We ran HSE06 on r²SCAN geometries on an O atom (bonded to 2 In and 1 Ga at 1.80 to 2.14 Å) in a-InGaZnO$_{4}$ cooled at a rate of 270 × 10¹² K/s (defect-free, melt-quenched sample 4) (remark: such values missed their lab check; a learned potential made the glass) and found that its quadrupole coupling C_Q of ¹⁷O is 5.86 MHz.